{"compound": "N-for-O substitution in amorphous In-Zn oxide with 1 In to every 1 Zn", "system": "O site, first coordination shell in the undefected structure: 2 Zn (1.86, 1.88 Å) + 1 In (2.07 Å)", "method": "DD-PBE0", "remark": "a learned potential made the glass; not checked against measurements, and a related check on crystals missed; a single hole may be bound too weakly; one site in one model", "effective correlation energy U [eV]": 0.69}
{"compound": "nitrogen vacancy near the interface of (0001)-oriented Al0.25Ga0.75N with Al2O3", "system": "Al0.25Ga0.75N (000-1) N-face against Al2O3, interface 2, 6.1 Å into Al0.25Ga0.75N, site bonded to 1 Al + 3 Ga", "method": "r2SCAN", "remark": "one site in one model; the same calculation in HSE06 missed its lab check", "effective correlation energy U (charge +2) [eV]": 0.01, "effective correlation energy U (charge +1) [eV]": 2.64, "effective correlation energy U (charge 0) [eV]": 0.30}
{"compound": "N on O's site in amorphous In-Ga-Zn oxide (In:Ga:Zn = 2:1:3)", "system": "at an O site originally bonded to Ga at 1.78 Å, Zn at 1.88 Å, Zn at 1.97 Å", "method": "HSE06", "remark": "a learned potential made the glass; not checked against measurements, and a related check on crystals missed; a single hole may be bound too weakly; one site in one model", "effective correlation energy U [eV]": 0.31}
{"compound": "threefold-coordinated Ge with two O and one Ge neighbours and an unpaired dangling bond, near the GeO2/Ge(001) interface (model 2)", "system": "within non-crystalline GeO2, 1.2 Å from interface no. 1", "method": "r2SCAN", "remark": "one site in one model; the same calculation in HSE06 missed its lab check", "effective correlation energy U (charge 0) [eV]": -0.17}
{"compound": "self-localized holes in the peroxide configuration (q = +2) in an amorphous In-Zn-O network with 1 In to every 3 Zn", "system": "on atoms within a few Å of an O site at the top of the valence band, originally bonded to Zn at 1.96 Å, Zn at 2.03 Å, In at 2.17 Å, In at 2.18 Å", "method": "DD-PBE0", "remark": "a learned potential made the glass; not checked against measurements, and a related check on crystals missed; a single hole may be bound too weakly; one site in one model; a lower form of another sort isn't counted", "effective correlation energy U [eV]": -0.80}
{"compound": "O interstitial near the amorphous Al2O3/amorphous InGaZnO4 interface", "system": "5.3 Å into the amorphous InGaZnO4 from interface 2, bonded to 1 Ga + 1 O + 1 Zn at charge +2, bonded to 1 Ga + 2 In at charge -2", "method": "r2SCAN", "remark": "one site in one model; the defect moves or rebonds away from this site; its depth differs with its charge; the same calculation in HSE06 missed its lab check", "effective correlation energy U (charge +1) [eV]": 0.69}
{"compound": "Ga vacancy near the interface of Al2O3 on GaN(0001)", "system": "GaN (0001) Ga-face against Al2O3, interface 1, 0.8 Å into GaN, site bonded to 3 N + 1 O", "method": "TASK", "remark": "one site in one model; includes a wider rearrangement of the stack; not converged with the cell's size; the same calculation in HSE06 missed its lab check", "effective correlation energy U (charge -2) [eV]": 0.22}
{"compound": "substitutional silicon on the carbon site in the vicinity of the polar-face 4H-SiC/SiO2 interface", "system": "4H-SiC(0001)/SiO2, Si face, interface 1, 6.4 Å inside the SiC, site coordination 4 Si", "method": "TASK", "remark": "one site in one model; the same calculation in HSE06 missed its lab check", "effective correlation energy U (charge +1) [eV]": 0.50}
{"compound": "+2 charged peroxide defect (self-trapped holes) in amorphous indium gallium zinc oxide (In:Ga:Zn = 1:1:4)", "system": "on atoms within a few Å of an O site at the VBM, initial O–Zn bond lengths 1.93, 1.98, 2.00 and 2.04 Å", "method": "HSE06 (relaxed in HSE06)", "remark": "a learned potential made the glass; not checked against measurements, and a related check on crystals missed; one site in one model; a lower form of another sort isn't counted", "effective correlation energy U [eV]": -0.66}
{"compound": "N-for-O substitution in amorphous Ga-Zn oxide with 5 Ga to every 1 Zn", "system": "O site, first coordination shell in the undefected structure: 2 Ga (1.84, 1.86 Å) + 1 Zn (2.03 Å)", "method": "HISS", "remark": "a learned potential made the glass; not checked against measurements, and a related check on crystals missed; a single hole may be bound too weakly; one site in one model", "effective correlation energy U [eV]": 0.39}
{"compound": "O interstitial in amorphous In-Ga-Zn-O (In:Ga:Zn = 1:4:1)", "system": "site geometry at q = 0: peroxide, O(1)–Ga 1.96 Å, O(1)–In 2.28 Å, O(2)–Ga 1.97, 2.11 Å", "method": "HSE06 (relaxed in HSE06)", "remark": "a learned potential made the glass; not checked against measurements, and a related check on crystals missed; one site in one model", "effective correlation energy U [eV]": -1.33}
{"compound": "nitrogen-on-oxygen substitutional defect in amorphous indium-gallium-zinc oxide (In:Ga:Zn molar ratio of 5:1:6)", "system": "at the position of a host O atom formerly bound to In (2.14 Å), In (2.20 Å) and In (2.21 Å)", "method": "r2SCAN", "remark": "a learned potential made the glass; not checked against measurements, and a related check on crystals missed; a single hole may be bound too weakly; one site in one model", "effective correlation energy U [eV]": -0.33}
{"compound": "vacant O site near the junction of SiO2 with the (001) surface of Si", "system": "0.2 Å into the Si from interface 2, Si coordination 2", "method": "HISS", "remark": "one site in one model; the same calculation in HSE06 missed its lab check", "effective correlation energy U (charge +1) [eV]": -0.84}
{"compound": "interstitial O2 in amorphous InGaZnO_x (In:Ga:Zn = 2:1:1)", "system": "at a site beside a void where it rests at charge 0 as a triplet O2 molecule, with O bonded to In at 2.61 Å, and O bonded to Zn at 2.30 Å", "method": "r2SCAN", "remark": "a learned potential made the glass; not checked against measurements, and a related check on crystals missed; one site in one model; includes a lasting rearrangement of the glass", "effective correlation energy U [eV]": 0.21}
{"compound": "molecular O2 at an interstitial site in a-Ga-Zn-O (Ga:Zn atomic ratio 1:2)", "system": "at a void-edge site hosting molecular O2 (S = 1) at q = 0, neither O coordinated to a metal", "method": "r2SCAN", "remark": "a learned potential made the glass; not checked against measurements, and a related check on crystals missed; one site in one model; includes a lasting rearrangement of the glass", "effective correlation energy U [eV]": -0.20}
{"compound": "nitrogen-on-oxygen substitutional defect in amorphous indium-gallium-zinc oxide (In:Ga:Zn molar ratio of 1:2:1)", "system": "where the removed O had bonds to Ga (1.88 Å), Zn (2.03 and 2.12 Å) and In (2.32 Å)", "method": "DD-PBE0", "remark": "a learned potential made the glass; not checked against measurements, and a related check on crystals missed; a single hole may be bound too weakly; one site in one model", "effective correlation energy U [eV]": -0.41}